DFT results

Formula, Symmetry, Method, Atomic volume [Å³ per atom]
AgF2Li, R-3m, r²SCAN+rVV10, 11.6
Eu3P6Si4, P21/m, r2SCAN, 21.7
CdNi4, I4/m, r2SCAN, 12.2
B2C2Ca, I4/mcm, r²SCAN+rVV10, 10.5